First-principles data

tetragonal Ba₂YTaO₆
functional: HSE06
net magnetization: 0.00 Bohr magnetons per atom

Ag₃(SO₄)F [P4̄3m]
functional: rev-vdW-DF2
net magnetization: 0.00 Bohr magnetons per atom

Hf₂AgN [Cmcm]
functional: HSE06
net magnetization: 0.00 Bohr magnetons per atom

Cu₈Ge [I4/mmm]
functional: r2SCAN
net magnetization: 0.00 Bohr magnetons per atom